hexagonal Mg13Se7S6 (P6_3) by DFT (r2SCAN) -> magnetic moment 0.0 Bohr magnetons per atom
triclinic Ga3OCl5 (P-1) by DFT (r2SCAN) -> magnetic moment 0.0 Bohr magnetons per atom
orthorhombic Cs2SiICl3 (Pnma) by r2SCAN+rVV10 -> magnetic moment 0.0 Bohr magnetons per atom
monoclinic Hf3Ti7O20 (P2/c) by hybrid DFT (HSE06) -> magnetic moment 0.0 Bohr magnetons per atom
cubic NaTlMg6Se2S6 (Fm-3m) by DFT (r2SCAN) -> magnetic moment 0.0 Bohr magnetons per atom
orthorhombic Ac2Ti2O7 (Cmc2_1) by DFT (r2SCAN) -> magnetic moment 0.0 Bohr magnetons per atom
orthorhombic RbLi2I3 (Imm2) by r2SCAN+rVV10 -> magnetic moment 0.0 Bohr magnetons per atom
rhombohedral ScAsO3 (R-3) by DFT (r2SCAN) -> magnetic moment 0.0 Bohr magnetons per atom
tetragonal Sc2Hf4C7 (I4/mmm) by DFT (r2SCAN) -> magnetic moment 0.0 Bohr magnetons per atom
PbSnS3 (Pnma) by r2SCAN+rVV10 -> magnetic moment 0.0 Bohr magnetons per atom
orthorhombic FeCoP2 (Pmn2_1) by DFT (r2SCAN) -> magnetic moment 0.0 Bohr magnetons per atom
MoZnAs2 (R3m) by hybrid DFT (HSE06) -> magnetic moment 0.0 Bohr magnetons per atom